Calculated properties

Compound; Case; Method; Remark; Isotropic HFCC of ²⁹Si [MHz]; Axial component b of the ²⁹Si hyperfine tensor (A∥ = a + 2b) [MHz]
4H-silicon carbide; Si on the C site complexed with vanadium on the Si site, 4H polytype, charge -1, spin 1, on the quasi-cubic site of C and the quasi-cubic site of Si, about C3v symmetry, nucleus: Si with 4 C at 1.84 to 1.89 Å, 3.18 Å from the atom with the most spin, mean of 6 alike; r²SCAN on HSE06 geometries; the isotropic part lacks core polarization; -9.36; -0.64
c-silicon; Au-S pair (Au_{Si}–S_{Si}), charge +1, spin 1, about C3v symmetry, nucleus: Si with 4 Si at 2.35 to 2.36 Å, 5.93 Å from the atom with the most spin, mean of 6 alike; r²SCAN on HSE06 geometries; "the ground state is unsure; the isotropic part lacks core polarization"; -13.1; -2.39